r2SCAN+U gives ScCr(BO3)2 (R-3, #148) a bulk elastic modulus of 194 GPa.